According to DD-PBE0 on HSE06 geometries, a Sc dopant on a Hf site paired with a C dopant on an O site in hafnium(IV) oxide [Pca2₁] (charge 0, spin 1/2, on the O site with 3 Hf at a mean 2.10 Å, about C1 symmetry, nucleus: Hf with 6 O at 2.09 to 2.36 Å and 1 C at 2.21 Å, 2.21 Å from the atom with the most spin) (remark: this charge is never the stable one; the electron may be partly the host's own) has a net spin on the atom (in its Voronoi cell) of 0.045 electrons.